Task: estimate the hybrid DFT (HSE06) result for MgO4Te (F-43m).
Answer: onset energy of strong light absorption (abs. coeff. 10/μm) 5.716 eV, reflectance at 589 nm 3.054 %, refractive index at a wavelength of 589 nm 1.424, optical constant k at λ = 589 nm 0.000, refractive index at a wavelength of 193 nm 1.568 and optical constant k at λ = 193 nm 0.411

Task: estimate the PET-OMat-S (machine-learned potential) result for ordered Mg0.5Zn0.5Se (Pna21).
Answer: bulk modulus B0 50 GPa

Task: estimate the DFT (r2SCAN) result for Ga-site Al in CoGaHfNi (F-43m) (1 out of 8).
Answer: electronic density of states near the Fermi level (within about 0.4 eV) 0.282 states/eV per atom, total magnetic moment per cell 15.77 Bohr magnetons and largest local magnetic moment (spin contribution) 1.481 Bohr magnetons

Task: estimate the DFT (PBEsol) result for an O6Ti2W(10-10) slab (P-31m) (12.9 Å thick) (remark: doubtful: the cell isn't fully relaxed).
Answer: net magnetic moment μ 0.10 μB per atom

Q: What does r²SCAN+SOC give for a Ga3Rh(100) slab (P42/mnm) (16.2 Å thick)?
A: The electronic density of states near the Fermi level (within about 0.2 eV) is 0.307 states/eV per atom.

Q: What does SevenNet-l3i5 (machine-learned potential) give for Se-site Bi (site 1 of 3) in Pt5S5Se3Te2 (P3m1) (1 out of 9) (remark: doubtful: it includes the strain energy of another functional's geometry)?
A: The energy of substitution is 0.58 eV.

Task: estimate the DFT (PBEsol) result for the (110) surface of SrMgLaIn (F-43m) (8.4 Å film).
Answer: calculated bandgap energy 0.00 eV

Task: estimate the DFT (r2SCAN) result for a neutral Hf vacancy in Zn2HfO4 (Imma) (28-atom cell, from the pure elements).
Answer: defect formation energy 15.79 eV